Calculations on Ga₃AlAs₃Sb (Cm) with vdW-DF3-opt2 yield a theoretical bandgap of 0.00 eV.

Calculations on a neutral Ce-on-Al antisite in CeIrAlH2 (P63/mmc) (30-atom cell, from the pure elements) with PBEsol yield a formation energy E_f of 1.60 eV.

With SevenNet-l3i5 (machine-learned potential), we obtain for Cr3Mo3Ge2 (R32) a transverse elastic wave velocity in the polycrystal of 2.824 km/s and a Debye temperature from elastic constants of 395.4 K.

Calculations on the (010) surface of Sc₃NO₃ (P2₁/m) (4.7 Å film) with r2SCAN+D3(BJ)-ATM yield a surface formation energy of 2.13 J/m^2.

With PBEsol, we obtain for Mn substituting for Ir in CrIr3 (Pm-3m) (1 in 24) (remark: doubtful) a DOS within ~0.4 eV of EF of 0.771 states/eV per atom, a degree of spin polarisation around EF of 36.00 %, a total spin magnetic moment of the cell of 7.587 μ_B and a maximum atom-resolved spin moment of 2.327 μ_B.

With r²SCAN, we obtain for ScPt₂Zn (I4̄m2) a formation energy from the elements of -0.99 eV/atom.

Calculations on a neutral interstitial Xe atom (Xeᵢ) in BaCa₆Mg₂ (P4/mmm) (36-atom cell, from the pure elements) with PET-MAD-S 1.6 (machine-learned potential) yield a formation energy E_f of 2.29 eV.

With HSE06+D3(BJ), we obtain for neutral antisite Hg on the Te sublattice (HgTe) in HgTeSe₂ (C2/m) (36-atom cell, from the pure elements) (remark: doubtful: it includes the strain energy of another functional's geometry) a formation energy E_f of -0.12 eV.

Calculations on a neutral Mg vacancy (VMg) in Ca₅Mg (P4/mmm) (24-atom cell, Ca-rich) with LDA yield a formation energy E_f of 0.66 eV.

Calculations on neutral antisite S on the Pt sublattice (SPt) (next to 1 S and 5 Se) in a sheet of Pt₂SSe₃ (24-atom cell) with PBEsol yield an EA of 4.44 eV.

With r²SCAN, we obtain for Ti₃VN₄ (Pm3̄m) (remark: doubtful: the cells may be in different spin or electronic states, so their differences needn't come from the stated change) a DOS within ~0.4 eV of EF of 0.488 states/eV per atom, an arithmetic mean of the Voigt and Reuss shear moduli of 184.2 GPa, a Hill Young's modulus EH of 454.2 GPa and an alloy formation enthalpy from the Fm3̄m parent compounds TiN and VN of -22.25 meV/atom.

Calculations on Sb replacing Se (SbSe) in K₂PbSSe (P1̄) (1 in 6) with HSE06 yield a theoretical largest gap near EF of 0.815 eV, a theoretical HOMO-LUMO gap of 0.498 eV, a total spin magnetic moment of the cell of 1 μ_B and a maximum atom-resolved spin moment of 0.389 μ_B.

With r2SCAN+D3(BJ)-ATM, we obtain for Rh replacing Cu (RhCu) in delafossite YCuO₂ (R3̄m) (25% Rh) a total spin magnetic moment of the cell of 2 μ_B.

With PBEsol, we obtain for Fe₅Co₆Si (Immm) a longitudinal wave velocity of the polycrystalline aggregate of 6.322 km/s, a transverse elastic wave velocity in the polycrystal of 3.283 km/s and a Debye temperature from elastic constants of 494.1 K.

Calculations on a neutral Cu vacancy (VCu) in CaNiCuSi₂ (I4̄m2) (25-atom cell) with HSE06 yield a DOS within ~0.4 eV of EF of 0.379 states/eV per atom.

With HSEsol, we obtain for the (0001) surface of Fe2Ga3 (P-3m1) (9.8 Å film) a DOS within ~0.2 eV of EF of 0.345 states/eV per atom, a degree of spin polarisation around EF of -17.84 % and a maximum atom-resolved spin moment of 3.067 μ_B.